1. SiO2 glass with six Si atoms per OH group (represented by Si36O75H6), reaction Si-OH + HBr → Si-Br + H2O of one molecule with one Si-OH bond, for a representative 1.61 Å bond between the Si under attack (bound to 4 O) and the leaving-group O (bound to 1 H and 1 Si, bond angle 120°): r²SCAN+rVV10 (remark: barely checked against measurements; the glass is a bond-switching model; probably about 0.2 eV too low, to judge by coupled cluster on molecules; leaves out any barrier to the bond's final parting) transition-state energy relative to the gas-phase molecule and pristine glass 0.90 eV, barrier to reaction from the molecule's energetically most favourable state beside the bond 0.12 eV